Calculated properties

Ga3NSb2 [#119]
functional: HSE06
calculated band gap: 0.0 eV